AgInZrSe3 (P2_1/m, monoclinic) was studied in r2SCAN+rVV10, where its hole eff. mass (c direction) equals 0.29 m0, its b-axis hole effective mass equals 0.48 m0 and its hole effective mass along a* equals 0.62 m0.